DFT results

LaY5Sc2O12 (P1)
functional: SG4
Y₃ScO₆–La₃ScO₆ mixing energy (R3̄ endmembers as reference): 7.175 meV per atom